Computed values

We ran HSE06 on Ga8P7As (space group R3) and found that its computed maximum gap around the Fermi energy is 0.696 eV and its computed ε(lowest unoccupied) − ε(highest occupied) is 0.696 eV.
We ran r2SCAN on the (110) AlFe3V2 surface (space group P4/mmm, no. 123) (8.0 Å slab) (remark: doubtful) and found that its surface energy per unit area is 2.34 J m⁻².